| compound | symmetry | system | theory | remark | result |
|---|---|---|---|---|---|
| Ba$_2$CoB$_2$O$_6$ | R$\bar{3}$m | - | r2SCAN | doubtful: the average over energy may be far from the value at the Fermi level itself, and can even change the other way | density of states within about 0.4 eV of the Fermi level 0.252 states/eV per atom |
| ordered HgSnAs$_{0.5}$Sb$_{1.5}$ | P1 | - | PBEsol | - | density of states within about 0.4 eV of the Fermi level 0.126 states/eV per atom |
| Cd$_6$SnSSe$_6$ | R3m | - | r²SCAN-L | - | density of states within about 0.4 eV of the Fermi level 0.092 states/eV per atom |
| Al$_2$IrCrO$_8$ | Cmmm | on the lattice of Sc2IrCrO8 | MS-B86bl | - | density of states within about 0.4 eV of the Fermi level 0.395 states/eV per atom; spin polarisation near the Fermi level 13.43 %; largest spin moment on one atom 2.234 μB |
| NbW3S3Se5 | P3m1 | - | TASK | - | density of states within about 0.4 eV of the Fermi level 0.201 states/eV per atom |
| Sr$_2$NiO$_4$ | I4/mmm | spins ferromagnetic | LDA | - | density of states within about 0.4 eV of the Fermi level 0.990 states/eV per atom; spin polarisation near the Fermi level -17.49 %; largest spin moment on one atom 0.219 μB |
| SnMo$_3$SSe$_7$ | Pm | on the lattice of VMo3SSe7 | r²SCAN-L | - | density of states within about 0.4 eV of the Fermi level 0.211 states/eV per atom |
| Ba$_4$TiRuO$_8$ | Cmmm | -1.5% uniaxial strain along [010], other dimensions held | LDA | - | density of states within about 0.4 eV of the Fermi level 0.267 states/eV per atom; spin polarisation near the Fermi level -82.98 %; largest spin moment on one atom 1.249 μB |
| NaCuZrTe$_3$ | Cmcm | - | PBEsol | - | density of states within about 0.4 eV of the Fermi level 0.193 states/eV per atom |
| TiFe$_6$Ge$_4$Si$_2$ | P6/mmm | +3% uniaxial strain along [1-100], other dimensions held | HSE06 | doubtful: the run may have ended in a false, metastable or unconverged electronic or spin state | density of states within about 0.4 eV of the Fermi level 0.313 states/eV per atom; largest spin moment on one atom 2.748 μB |
| NbW3S5Te3 | P3m1 | - | LDA | - | density of states within about 0.4 eV of the Fermi level 0.285 states/eV per atom |
| V4WCr3N4 | Amm2 | - | WC | - | density of states within about 0.4 eV of the Fermi level 0.523 states/eV per atom |